rev-vdW-DF2 gives an ordered monolayer of the sulfonic acid C4H10O3S (R-SO3H → RSO3* + H*, R = butyl, H* on a surface anion) on bare tetragonal SrTiO3(001), TiO2-ended (2-molecule cell, 2.2 molecules/nm²) (remark: this kind of calculation missed its lab check; such tilts were far too large) a mean chain tilt from the substrate normal of 72.5 deg.
rev-vdW-DF2 predicts that an ordered monolayer of C6H6O (R-OH → RO* + ½ H2, R = phenyl) on adsorbate-free TiN(100) (2-molecule cell, 4.48 molecules/nm²) (remark: this kind of calculation missed its lab check; such tilts were far too large) has a mean chain tilt from the substrate normal of 26 deg.
rev-vdW-DF2 predicts that an ordered monolayer of the alcohol C8H18O (R-OH → RO* + H*, R = octyl, H* on a surface anion) on adsorbate-free rutile-type TiO2(110) (2-molecule cell, 3.49 molecules/nm²) (remark: this kind of calculation missed its lab check; sensitive to the slab's thickness; such tilts were far too large; protons moved, so the layer isn't quite the equation's product) has a mean chain tilt from the substrate normal of 55 deg.
rev-vdW-DF2 gives an ordered monolayer of the silanetriol C4H12O3Si (O-H* + R-Si(OH)3 → O-Si(OH)2R* + H2O, R = butyl) on ZrO2(-111) (monoclinic), hydroxylated, 4.5 bridging OH·nm⁻² (2-molecule cell, 4.51 molecules/nm²) (remark: this kind of calculation missed its lab check; such tilts were far too large; the silanes aren't cross-linked; includes a rearrangement of the surface) a mean chain tilt from the substrate normal of 20 deg.